According to HSE06 on HSE06+D3(BJ) geometries, a Mo atom (bonded to 5 S at 2.38 to 2.39 Å and 1 Cl at 2.45 Å; bonded to the added Cl; 3.1 Å into the monolayer MoS2 from the other interface) at Cl on S's site with added H (charge +2; 0.6 Å into the monolayer MoS2 from the interface) in a stack of amorphous HfO₂/monolayer MoS₂ stack (remark: one small model of the interface) has an IAO atomic charge of molybdenum in the electronic ground state of 0.44 e.